First-principles data

Crystal  Space group  Theory  G-modulus [GPa]  Modulus of elasticity [GPa]
W2B  I4/mcm  DFT (r2SCAN)  171  442
Na4Zn3V3O12Cl  P63  DFT (r2SCAN)  11  31
tetragonal Zn8Ni4Y  I4/mmm  DFT (r2SCAN)  53  139
tetragonal BiHfSb  P4/nmm  r2SCAN+rVV10  40  104
cubic Pb8AgCs7  Pa-3  r2SCAN+rVV10  5  13
tetragonal NpCuK2O6  I4/m  r2SCAN+U  31.7  80.4
monoclinic Hf4Zn4Cd2Ba7O21  C2/m  DFT (r2SCAN)  64  165
Pt2ThS4  I41/a  DFT (r2SCAN)  24  67
orthorhombic InAsSe3  Pnma  r2SCAN+rVV10  12  32
orthorhombic CaB2C14  Cmm2  DFT (r2SCAN)  86  201
tetragonal SnBeP2  I-42d  DFT (r2SCAN)  55  134
trigonal WIr2O6  P321  r2SCAN+U  100  265
β-USi2  P6/mmm  DFT (r2SCAN)  65  162
SnV2C MAX phase  -  DFT (r2SCAN)  80  201
monoclinic TaTiO4  P21/c  DFT (r2SCAN)  104  270
Na2Ba3Zr(PO4)4  P-3  DFT (r2SCAN)  34  89
Cu3HfTe3I  R3m  r2SCAN+rVV10  21  52
monoclinic Be13Cu2Te14  Pm  DFT (r2SCAN)  40  98
monoclinic HgCaSr3Si  P21/m  DFT (r2SCAN)  16  40
monoclinic LaO3  C2/m  r2SCAN+rVV10  40  107
triclinic Bi6PbO12  P-1  DFT (r2SCAN)  33  86
tetragonal palladium monosulfide  -  r2SCAN+rVV10  35  97
ZrSnTe3  Fddd  DFT (r2SCAN)  17  42
LiTa2AsTe2  P63/mmc  DFT (r2SCAN)  47  117
triclinic Pt4Ge3Sb2Te3  P1  r2SCAN+rVV10  73  182
alpha-cobalt(II) metavanadate  -  r2SCAN+U  39  96
orthorhombic beryllium difluoride (BeF2)  Cmc21  r2SCAN+rVV10  16  42
hexagonal AlTi2O  P63/mmc  DFT (r2SCAN)  109  268
tetragonal molybdenum(IV) oxide (MoO2)  I4/m  r2SCAN+U  32  84
orthorhombic CuCsO  Cmcm  r2SCAN+U  7  20
orthorhombic MgYO  Cmce  DFT (r2SCAN)  22  59
monoclinic SnHgCu2Te2Se2  C2  r2SCAN+rVV10  20  55